Simulation summary

Crystal	Symmetry	Case	Functional	Result	observed
SrZnSn2O6	P4/mmm	-	rigid-ion Morse (force field)	C<sub>44</sub> 73.22 GPa; Poisson's ratio (Voigt–Reuss–Hill average) 0.261; polycrystalline P-wave velocity 6.606 km s⁻¹; polycrystalline shear wave velocity 3.759 km s⁻¹; Debye temperature Θ<sub>D</sub> from the average sound velocity 526.8 K	-
CuPt-ordered GaInAs<sub>2</sub>	-	-	PBEsol	C<sub>44</sub> 28.72 GPa; Poisson's ratio (Voigt–Reuss–Hill average) 0.276; empirically estimated Vickers hardness 4.810 GPa; polycrystalline P-wave velocity 4.346 km s⁻¹; polycrystalline shear wave velocity 2.417 km s⁻¹; Debye temperature Θ<sub>D</sub> from the average sound velocity 272.4 K	-
fcc Pt	-	-	r²SCAN	C<sub>44</sub> 63.10 GPa; Poisson's ratio (Voigt–Reuss–Hill average) 0.405; polycrystalline P-wave velocity 4.048 km s⁻¹; polycrystalline shear wave velocity 1.616 km s⁻¹; Debye temperature Θ<sub>D</sub> from the average sound velocity 219.4 K	C44 76.5 GPa (fcc), Poisson's ratio 0.397, longitudinal speed of sound 3.96 km/s (polycrystal, 293 K), transverse speed of sound 1730 m/s (293 K), Debye temperature 230 K (approximate value)
InGa2P3	I-4m2	-	PET-OMat-S (machine-learned potential)	C<sub>44</sub> 52.54 GPa; Poisson's ratio (Voigt–Reuss–Hill average) 0.256; empirically estimated Vickers hardness 6.108 GPa; polycrystalline P-wave velocity 5.391 km s⁻¹; polycrystalline shear wave velocity 3.087 km s⁻¹; Debye temperature Θ<sub>D</sub> from the average sound velocity 360.9 K	-
Lu<sub>2</sub>YLaO<sub>6</sub>	P-3m1	-	MACE-MPA-0 (machine-learned potential)	C<sub>44</sub> 60.94 GPa; Poisson's ratio (Voigt–Reuss–Hill average) 0.315; polycrystalline P-wave velocity 5.483 km s⁻¹; polycrystalline shear wave velocity 2.851 km s⁻¹; Debye temperature Θ<sub>D</sub> from the average sound velocity 381.1 K	-
ZrGe<sub>4</sub>SiN<sub>8</sub>	R3m	-	PET-OMAD-S (machine-learned potential)	C<sub>44</sub> 99.32 GPa; Poisson's ratio (Voigt–Reuss–Hill average) 0.285; polycrystalline P-wave velocity 8.106 km s⁻¹; polycrystalline shear wave velocity 4.445 km s⁻¹; Debye temperature Θ<sub>D</sub> from the average sound velocity 677.1 K	-
RuAl	Pm-3m	cell parameters taken from HfRu	PBEsol	C<sub>44</sub> 57.67 GPa; Poisson's ratio (Voigt–Reuss–Hill average) 0.189; polycrystalline P-wave velocity 4.588 km s⁻¹; polycrystalline shear wave velocity 2.840 km s⁻¹; Debye temperature Θ<sub>D</sub> from the average sound velocity 366.0 K	-
NbSiC<sub>2</sub>	R3m	-	PET-OMAD-S (machine-learned potential)	C<sub>44</sub> 45.92 GPa; Poisson's ratio (Voigt–Reuss–Hill average) 0.328; polycrystalline P-wave velocity 7.767 km s⁻¹; polycrystalline shear wave velocity 3.933 km s⁻¹; Debye temperature Θ<sub>D</sub> from the average sound velocity 570.6 K	-
GaInP<sub>2</sub>	P3m1	-	PET-OMat-S (machine-learned potential)	C<sub>44</sub> 31.67 GPa	-
Cd<sub>4</sub>SeTe<sub>3</sub>	P-4m2	-	MACE-MPA-0 (machine-learned potential)	C<sub>44</sub> 17.70 GPa; Poisson's ratio (Voigt–Reuss–Hill average) 0.343; polycrystalline P-wave velocity 3.056 km s⁻¹; polycrystalline shear wave velocity 1.493 km s⁻¹; Debye temperature Θ<sub>D</sub> from the average sound velocity 152.5 K	-
Al<sub>3</sub>As<sub>2</sub>Sb	I-4m2	-	SevenNet-l3i5 (machine-learned potential)	C<sub>44</sub> 32.97 GPa	-
simple cubic Bi	Pm-3m	-	LDA	C<sub>44</sub> 6.55 GPa; Poisson's ratio (Voigt–Reuss–Hill average) 0.336	Bi (α-As type, R-3m): Poisson's ratio 0.33
InPO<sub>4</sub>	P3<sub>1</sub>21	-	SevenNet-0 (machine-learned potential)	C<sub>44</sub> 17.17 GPa; Poisson's ratio (Voigt–Reuss–Hill average) 0.247; polycrystalline P-wave velocity 3.280 km s⁻¹; polycrystalline shear wave velocity 1.901 km s⁻¹; Debye temperature Θ<sub>D</sub> from the average sound velocity 252.6 K	-
Cu3Au-type AuAg<sub>3</sub>	-	-	PBEsol	C<sub>44</sub> 52.56 GPa; Poisson's ratio (Voigt–Reuss–Hill average) 0.376; polycrystalline P-wave velocity 3.726 km s⁻¹; polycrystalline shear wave velocity 1.664 km s⁻¹; Debye temperature Θ<sub>D</sub> from the average sound velocity 218.7 K	-
W<sub>5</sub>HfCN<sub>5</sub>	P3m1	-	MACE-MPA-0 (machine-learned potential)	C<sub>44</sub> 172.8 GPa; Poisson's ratio (Voigt–Reuss–Hill average) 0.315; polycrystalline P-wave velocity 6.347 km s⁻¹; polycrystalline shear wave velocity 3.297 km s⁻¹; Debye temperature Θ<sub>D</sub> from the average sound velocity 503.3 K	-
Sn3P4	P63/m	-	LDA	C<sub>44</sub> 14.42 GPa; Poisson's ratio (Voigt–Reuss–Hill average) 0.351; polycrystalline P-wave velocity 3.961 km s⁻¹; polycrystalline shear wave velocity 1.896 km s⁻¹; Debye temperature Θ<sub>D</sub> from the average sound velocity 209.4 K	-
TaScGeO	P-6m2	-	MACE-MPA-0 (machine-learned potential)	C<sub>44</sub> 49.82 GPa	-
PbSnSi<sub>6</sub>	P-42m	-	MACE-MPA-0 (machine-learned potential)	C<sub>44</sub> 31.23 GPa; Poisson's ratio (Voigt–Reuss–Hill average) 0.319; polycrystalline P-wave velocity 4.889 km s⁻¹; polycrystalline shear wave velocity 2.520 km s⁻¹; Debye temperature Θ<sub>D</sub> from the average sound velocity 289.4 K	-
Cd<sub>2</sub>BaPSb	P3m1	-	MACE-MPA-0 (machine-learned potential)	C<sub>44</sub> 21.41 GPa	-
Zn<sub>3</sub>SSe<sub>2</sub>	I-4m2	-	SevenNet-0 (machine-learned potential)	C<sub>44</sub> 34.28 GPa; Poisson's ratio (Voigt–Reuss–Hill average) 0.326; polycrystalline P-wave velocity 4.471 km s⁻¹; polycrystalline shear wave velocity 2.270 km s⁻¹; Debye temperature Θ<sub>D</sub> from the average sound velocity 268.5 K	-
Al<sub>2</sub>MnLa<sub>3</sub>O<sub>9</sub>	P4/mmm	-	PET-OMat-S (machine-learned potential)	C<sub>44</sub> 114.2 GPa	-
Hf<sub>5</sub>SiN<sub>8</sub>	F-43m	-	PBEsol	C<sub>44</sub> 110.7 GPa; Poisson's ratio (Voigt–Reuss–Hill average) 0.302; polycrystalline P-wave velocity 6.170 km s⁻¹; polycrystalline shear wave velocity 3.286 km s⁻¹; Debye temperature Θ<sub>D</sub> from the average sound velocity 475.2 K	-
rutile SnO2	P42/mnm	-	LDA	C<sub>44</sub> 93.75 GPa; Poisson's ratio (Voigt–Reuss–Hill average) 0.307	C44 103.1 GPa (cassiterite (rutile structure), 298 K), Poisson's ratio 0.291 (polycrystal, 293 K)
delta-YH<sub>2</sub>	-	-	optB88-vdW	C<sub>44</sub> 72.14 GPa; Poisson's ratio (Voigt–Reuss–Hill average) 0.248; polycrystalline P-wave velocity 6.154 km s⁻¹; polycrystalline shear wave velocity 3.561 km s⁻¹; Debye temperature Θ<sub>D</sub> from the average sound velocity 521.1 K	Debye temperature 537 K
Zn7S4Se3	R3m	-	Stillinger-Weber (force field)	C<sub>44</sub> 26.72 GPa; Poisson's ratio (Voigt–Reuss–Hill average) 0.339; polycrystalline P-wave velocity 5.139 km s⁻¹; polycrystalline shear wave velocity 2.538 km s⁻¹; Debye temperature Θ<sub>D</sub> from the average sound velocity 307.1 K	-
AlGaSc<sub>2</sub>O<sub>6</sub>	R3	-	MACE-MPA-0+D3(BJ) (machine-learned potential)	C<sub>44</sub> 89.72 GPa; Poisson's ratio (Voigt–Reuss–Hill average) 0.305; polycrystalline P-wave velocity 8.299 km s⁻¹; polycrystalline shear wave velocity 4.394 km s⁻¹; Debye temperature Θ<sub>D</sub> from the average sound velocity 669.1 K	-
Sn<sub>3</sub>MoS<sub>7</sub>Te	R3m	-	SevenNet-0 (machine-learned potential)	C<sub>44</sub> 13.61 GPa; Poisson's ratio (Voigt–Reuss–Hill average) 0.302; polycrystalline P-wave velocity 3.256 km s⁻¹; polycrystalline shear wave velocity 1.734 km s⁻¹; Debye temperature Θ<sub>D</sub> from the average sound velocity 197.6 K	-
LiAg	P4/mmm	-	PET-OMat-S (machine-learned potential)	C<sub>44</sub> 27.50 GPa; Poisson's ratio (Voigt–Reuss–Hill average) 0.363	-
NbWMo2S8	P3m1	-	GFN1-xTB (tight binding)	C<sub>44</sub> 4.44 GPa; Poisson's ratio (Voigt–Reuss–Hill average) 0.322	-
SnCSi<sub>6</sub>	R3m	-	PET-OMat-S (machine-learned potential)	C<sub>44</sub> 47.18 GPa; Poisson's ratio (Voigt–Reuss–Hill average) 0.261; empirically estimated Vickers hardness 7.734 GPa; polycrystalline P-wave velocity 6.966 km s⁻¹; polycrystalline shear wave velocity 3.959 km s⁻¹; Debye temperature Θ<sub>D</sub> from the average sound velocity 491.0 K	-
Cu	Fm-3m	-	PBEsol	C<sub>44</sub> 92.13 GPa	C44 75 GPa (single crystal, 300 K)
NiZn<sub>2</sub>O<sub>3</sub>	P-3m1	cell parameters taken from Mn<sub>2</sub>NiO<sub>3</sub>	PET-OMat-S (machine-learned potential)	C<sub>44</sub> 36.28 GPa; Poisson's ratio (Voigt–Reuss–Hill average) 0.340; polycrystalline P-wave velocity 5.266 km s⁻¹; polycrystalline shear wave velocity 2.591 km s⁻¹; Debye temperature Θ<sub>D</sub> from the average sound velocity 392.2 K	-